With WC, we obtain for NdAuAl (P-62m) (remark: doubtful) a density of states within about 0.2 eV of the Fermi energy of 5.027 states/eV per atom.

With rev-vdW-DF2, we obtain for Bi2Sb2Sc2Te9 (Cm) an atomic volume of 32.8 A^3/atom.

With DFT (PBEsol), we obtain for C4Hf5O (R-3m) (-2% [11-20] uniaxial strain) a density of states within about 0.2 eV of the Fermi energy of 0.272 states/eV per atom, an elastic strain energy of 6.606 meV per atom and a tension-positive uniaxial stress of -8.725 GPa.

With CHGNet 0.3.0 (machine-learned potential), we obtain for MnP-type MoAs (Pnma) (+2% biaxial strain in the (001) plane) an atomic volume of 16.8 A^3/atom.